First-principles data

amorphous InGaZnO4 with one added Y atom (Fermi level at mid-gap) was studied in HSE06 on r²SCAN geometries (remark: not checked against measurements; a learned potential made the glass), where its charge state with the lowest formation energy equals 3 e. Within DFT (r2SCAN), amorphous Al2O3 with one added Al atom (Fermi level at mid-gap) (remark: not checked against measurements; a learned potential made the glass) is found to have a charge state with the lowest formation energy of 3 e.